crystal & space group & theory & DOS near EF (about ±0.2 eV) [states/eV per atom] \\
\hline
NiCo2Al3 & P4/mmm & LDA & 0.592 \\